Simulation summary

Within DFT-r2SCAN, cubic sodium tetraselenoantimonate is found to have an enthalpy of formation of -0.89 eV per atom.